First-principles data

| Crystal | Space group | System | Functional | Remark | Result |
|---|---|---|---|---|---|
| amorphous Ga-Zn oxide (Ga:Zn = 1:5) | - | O atom (bonded to 4 Zn; 2.93 Å from the defect) at interstitial H (charge -1; as a hydroxyl; nearest metals Zn at 2.4 Å, Zn at 2.5 Å, Zn at 2.5 Å, Zn at 2.8 Å and Zn at 3.1 Å) | LAK on r2SCAN geometries | such values missed their lab check; a learned potential made the glass; it may ionize in a larger cell; metals trap two of the electrons, and in HSE06 such forms are almost never as stable as charge +1 | ¹⁷O QCC (C_Q) 2.14 MHz |
| sapphire (Al<sub>2</sub>O<sub>3</sub>) | - | oxygen interstitial adjacent to silicon replacing aluminum, charge +1, C1 symmetry, local vibrational mode: the 2nd highest of 2, shared by the defect's O and Si | PBEsol at r2SCAN's lattice | its lab check passed, but had no case like this | harmonic wavenumber 916 cm⁻¹ |
| Cl interstitial defect in amorphous InGaZnO<sub>4</sub>, cooling rate = 270 K/ps | - | site where it relaxes to chloride at q = -1, with Cl–In bonds of 2.53 and 2.71 Å, Fermi level at the CBM, referenced to ½Cl<sub>2</sub> | HISS | a learned potential made the glass; not checked against measurements; one site in one model | charged-state formation energy (q = -1) -2.27 eV |
| amorphous In-Ga oxide (In:Ga = 1:2) | - | O atom (bonded to 1 In and 2 Ga at 1.83 to 2.16 Å) (the lower in coupling of 2 such), defect-free, quenched sample 6 | LAK on r2SCAN geometries | such values missed their lab check; a learned potential made the glass; the sign means little, as η is near 1 | ¹⁷O QCC (C_Q) 3.43 MHz |
| amorphous Ga-Zn oxide (Ga:Zn = 1:1) | - | O atom (bonded to 4 Zn; 3.25 Å from the defect) at interstitial H (charge -1; as a hydroxyl; nearest metals Zn at 2.3 Å, Zn at 2.4 Å, Ga at 2.6 Å, Zn at 2.9 Å and Ga at 2.9 Å) | r2SCAN | such values missed their lab check; a learned potential made the glass; metals trap two of the electrons; includes a lasting rearrangement of the glass | ¹⁷O QCC (C_Q) -2.86 MHz; electric field gradient asymmetry parameter 0.39 |
| hydroxylated m-HfO<sub>2</sub>(001) at a bridging OH coverage of 7.6 nm⁻² | - | C atom (in C9H17N2Zr; bonded to 3 H, N and Zr) of the adsorbed product of the step O-H* + ZrCp(NMe2)3 → O-Zr(C5H5)(NMe2)2* + HNMe2, 0.95 nm⁻² coverage | r2SCAN ΔSCF on r2SCAN+rVV10 geometries | its lab check passed, but had no case like this; the product may have lower forms | C 1s binding energy (referenced to the vacuum level of the adsorbate-free surface, calibrated to one measured line) 291.01 eV |
| amorphous indium gallium oxide with an atomic In:Ga ratio of 2:1 | - | In atom (bonded to 6 O; 2.51 Å from the defect) at interstitial H (charge -1; as a hydroxyl; nearest metals Ga at 2.3 Å, In at 2.4 Å, In at 2.5 Å, In at 2.7 Å and In at 2.8 Å) | r2SCAN | not checked against measurements; a learned potential made the glass; it may ionize in a larger cell; metals trap two of the electrons, and in HSE06 such forms are almost never as stable as charge +1; without the cell's charged background, about 0.2 eV higher per unit of positive charge; with the core hole its sign may differ | initial-state In 1s binding energy relative to the average for indium in the defect-free film 0.54 eV; initial-state contribution to the In 1s binding energy shift, referenced to the same atom with no defect present 0.26 eV |
| rhombohedral Bi<sub>3</sub>SbTe<sub>6</sub> | #166 | molybdenum interstitial, chemically ordered alloy, growth conditions giving the lowest formation energy, Δμ(Mo) = -0.48 eV with respect to elemental Mo | r2SCAN+rVV10 with HSE06 band edges | a lower state may be missing; not checked against measurements | E<sub>form</sub> at the VBM (q = +6) 2.14 eV; E<sub>form</sub> at the VBM (q = +3) 1.15 eV; E<sub>form</sub> at the VBM (q = +2) 1.58 eV; E<sub>form</sub> at the VBM (q = +1) 2.18 eV; E<sub>form</sub> at the VBM (q = 0) 2.80 eV; E<sub>form</sub> at the VBM (q = -4) 6.25 eV |
| low-cristobalite SiO<sub>2</sub> (101) facet terminated by single silanols at 4.9/nm² | - | N atom (in Cl2H2NV; bonded to 2 H and V; donating an H bond to O) of the adsorbed product of the step O-VCl3* + NH3 → O-VCl2(NH2)* + HCl (earlier: VCl4 binds at O-H and loses Cl as HCl), 0.61 nm⁻² coverage | HSE06 ΔSCF on r2SCAN+rVV10 geometries | its lab check passed, but had no case like this; the product may have lower forms | N 1s binding energy (referenced to the vacuum level of the adsorbate-free surface, calibrated to one measured line) 404.16 eV |
| gaseous HfCl4(CO) | - | name: carbonyltetrachlorohafnium | binary-encounter-Bethe (BEB) theory on G0W0 levels//ωB97X-D3(BJ) | not checked against measurements | total electron-impact ionization cross section at the peak 20.0 Å²; electron energy E<sub>max</sub> at peak ionization cross section 72 eV |
| HfO<sub>2</sub>/SiO<sub>2</sub>/Si<sub>0.75</sub>Ge<sub>0.25</sub>(001) (channel strained to Si) | - | O atom (bonded to 2 Si at 1.61 to 1.63 Å with an angle of 149°; 2.2 Å from the defect's centre; at the Si0.75Ge0.25/SiO2 interface at the channel's lower face) at a Si dangling bond (backed by two Ge and one O) with added Br (charge 0; 0.6 Å into the amorphous SiO2 from the Si0.75Ge0.25/SiO2 interface at the channel's lower face) in a stack | r2SCAN ΔSCF on HSE06 geometries | atoms' shifts narrowly missed their lab check; one small model of the interface; the alloy is an ordered stand-in | ΔE<sub>B</sub>(O 1s) relative to the same atom in the defect-free system 0.07 eV |
| reaction RhCp(CO)2* → Rh(CO)2* + (Cp)* on Rh(111) precovered with 7.6 CO per nm² | - | 1.57 nm² of surface per periodic cell | r2SCAN+rVV10//rev-vdW-DF2 | the same calculation in rev-vdW-DF2 missed its lab check on clean surfaces' barriers; DFT didn't follow the whole path; the slab's lower magnetic state isn't used | activation energy (E<sub>a</sub>) relative to the adsorbed reactant state 1.37 eV; apparent activation energy relative to the gas-phase reactant -2.04 eV |